Simulation summary

[r2SCAN+D3(BJ)-ATM] triclinic Ba₂LaRuO₆ in P-1, under 8 GPa pressure (remark: not the ground state): theoretical band-gap energy = 0.9 eV
[DFT-HSE06] tetragonal ZnPbP₂ in I-42d: theoretical band-gap energy = 0.5 eV
[DFT-HSE06] tetragonal ordered NaIn₀.₅Ga₀.₅S₂ in I-4: theoretical band-gap energy = 3.4 eV
[DFT (LDA)] trigonal GeHgS₂ in P-3m1: theoretical band-gap energy = 0.0 eV
[TASK] orthorhombic SrYAgTe₃ in Cmcm, constrained to the BaYAgTe₃ lattice: theoretical band-gap energy = 1.9 eV
[SCAN] orthorhombic S in Cmme, under 4 GPa pressure: theoretical band-gap energy = 0.9 eV [lab value: S (Fddd) at ambient pressure: band gap = 2.6 eV (300 K)]
[TASK] In2Al2P3As in Fmm2: theoretical band-gap energy = 2.2 eV
[DD-RSH-CAM] lime (CaO): theoretical band-gap energy = 7.2 eV [lab value: band gap = 7.0 eV (NaCl type, approximate value)]